First-principles data

Within r2SCAN+rVV10, a free-standing (100) slab of tetragonal (P42/nmc) ZrO₂ with 4 cation layers (indices based on a 3.6 × 3.6 × 5.2 Å unit cell, bare surfaces) (remark: this method missed its lab check; the film left that phase as it relaxed, and what it became depends on the search) is found to have a percent change in the distance between cation planes 1 and 2 with respect to the bulk (counting inward from each surface and averaging the two) of -38.0 % and a percent change in the distance between cation planes 2 and 3 with respect to the bulk (counting inward from each surface and averaging the two) of 46.1 %.